Computed values

SmRuGe (P4/nmm) / DFT-r2SCAN / magnetization M 2.00 μB/atom
U2RuC2 (I4/mmm) / PBEsol+SOC / magnetization M 0.03 μB/atom
CrMg6 (Fm-3m) / DFT-r2SCAN (remark: not the ground state) / magnetization M 0.52 μB/atom
SnV2S5Te (P3m1) / HSE06+D3(BJ) / magnetization M 0.22 μB/atom
PdCo4 (I4/m) / DFT-PBEsol / magnetization M 1.40 μB/atom
Mo3Co3Ni2 (Pmm2), on the lattice of Mo3Co3Pt2 / DFT-PBEsol / magnetization M 0.55 μB/atom
FeCoPt (Pnma) / LDA (VWN) / magnetization M 1.53 μB/atom
EuHCl (P4/nmm), +1% uniaxial strain along [110], other dimensions held / MVS / magnetization M 2.33 μB/atom